compound & case & method & remark & O 1s binding energy (referenced to the vacuum level of the adsorbate-free surface, calibrated to one measured line) [eV] & E$_B$(O 1s) − E$_B$(substrate O 1s) [eV] \\
\hline
amorphous HfO2 with 6.7 OH per nm² & surface O atom (bonded to 3 Hf; 3.9 Å below the adsorbate-free surface's top heavy atom) beside reacted SiMe2Cl2 (split into C2H6ClSi (on O) and Cl (on Hf)), coverage 0.84 per nm² & PBEsol ΔSCF on r²SCAN+rVV10 geometries & its lab check passed, but had no case like this; one small patch, and a learned potential made the glass; other products may be lower & 534.34 & -0.17 \\
SiO$_2$(101) (α-cristobalite, single SiOH: 4.9 nm⁻²) & surface O atom (bonded to Si, and to Sb of the adsorbate; 0.3 Å below the adsorbate-free surface's top heavy atom) beside the adsorbed product of the step O-Sb(OEt)2* + H2O → O-Sb(OH)(OEt)* + EtOH (earlier: Sb(OEt)3 binds at O-H and loses OEt as EtOH), coverage 0.61 per nm² & HSE06 ΔSCF on r²SCAN+rVV10 geometries & its lab check passed, but had no case like this; the product may have lower forms; less sure, as electrons probably drifted into a level that the hole pulls down & 537.25 & -0.70 \\